We ran PBEsol on Cu5Ni4 [No. 139] (on the lattice of Mo5Ni4) and found that its calculated E_g is 0.00 eV.